First-principles data

Q: What does DFT (PBE) give for an ultrathin sheet of Sn2GeS5Se?
A: The computed E_g is 1.1 eV.

Task: estimate the GW (G0W0 from PBE) result for Ca3AsSb (space group Pm-3m) (-1.2% uniaxial strain along [110]).
Answer: computed E_g 0.9 eV

Q: What does r2SCAN meta-GGA give for an ultrathin sheet of indium monosulfide (InS) (+2.4% uniaxial strain along a shortest lattice vector)?
A: The computed E_g is 2.2 eV.

Q: What does DFT (PBE) give for Ti4CN3 (space group Cmmm) (-1% biaxial strain in the (100) plane)?
A: The computed E_g is 0.0 eV.

Task: estimate the PBE+SOC result for Ga2AlSbAs2 (space group P3m1).
Answer: computed E_g 0.0 eV

Task: estimate the DFT (PBE) result for TiTaNbRu3 (space group Pmm2) (at 8 GPa).
Answer: computed E_g 0.0 eV

Q: What does SCAN give for HfTi2O6 (space group C2)?
A: The computed E_g is 4.3 eV.

Task: estimate the DFT (PBEsol) result for ordered Sr0.5Ca0.5RuO3 (space group Amm2) (+1.6% uniaxial strain along [001]).
Answer: computed E_g 0.0 eV